First-principles data

* Si–C bond cleavage in the SiC or SiCO cluster model Si(OH)$_3$-CH$_2$SiH$_3$ by F⁻ in aqueous solution, 3 further explicit waters, etchant at 1 mol/L, associative path: ωB97M-V/SMD//B3LYP-D4 (remark: this method missed its lab check; the change with temperature is unreliable) largest free energy barrier at 80 °C measured from the reactants or any preceding minimum 147.8 kJ/mol, log10 of the pseudo-first-order Eyring rate constant per bond in s⁻¹ at 80 °C and 1 mol/L etchant -9.0
* HCl attack on an In(OH)$_2$(H$_2$O)-OIn(OH)$_2$(H$_2$O) cluster representing In$_2$O$_3$ with In–O bond rupture in aqueous medium, 3 further explicit waters, etchant at 1 mol/L, its parts already together, a path on which the metal first binds the new group: ωB97M-V/SMD//B3LYP-D4 (remark: this method missed its lab check; the change with temperature is unreliable; the metal has fewer neighbors than in many solids, so may react far more easily than its film; the metal may hold too few waters; ωB97M-V's barriers on metals are below measured ones; forms with a further bridge, which can be much lower, were left out) largest free energy barrier at 80 °C measured from the reactants or any preceding minimum 37.1 kJ/mol, log10 of the pseudo-first-order Eyring rate constant per bond in s⁻¹ at 80 °C and 1 mol/L preassociated etchant 7.4
* water attack facilitated by H$_3$PO$_4$(aq) on the SiN_x model cluster Si(OH)$_3$-NHSiH$_3$ with rupture of the Si–N bond, 3 further explicit waters, etchant at 1 mol/L, associative path: ωB97M-V/SMD//B3LYP-D4 (remark: this method missed its lab check; the change with temperature is unreliable; ωB97M-V's Si-N barriers are far below those from measured etch rates) largest free energy barrier at 80 °C measured from the reactants or any preceding minimum 52.5 kJ/mol, log10 of the pseudo-first-order Eyring rate constant per bond in s⁻¹ at 80 °C and 1 mol/L etchant 5.1, largest free energy barrier at 160 °C measured from the reactants or any preceding minimum 69.9 kJ/mol, log10 of the pseudo-first-order Eyring rate constant per bond in s⁻¹ at 160 °C and 1 mol/L etchant 4.5
* Ge–Si oxidation reaction between HO$_2$⁻ and the Ge(GeH$_3$)$_2$(OH)–SiH$_3$ molecular cluster model of SiGe in aqueous solution, 3 further explicit waters, etchant at 1 mol/L, multistep oxidation: ωB97M-V/SMD//B3LYP-D4 (remark: this method missed its lab check; the change with temperature is unreliable; a lower path may exist; ωB97M-V's barriers for Ge and SiGe are far above those from measured etch rates) largest free energy barrier at 80 °C measured from the reactants or any preceding minimum 39.4 kJ/mol, log10 of the pseudo-first-order Eyring rate constant per bond in s⁻¹ at 80 °C and 1 mol/L etchant 7.0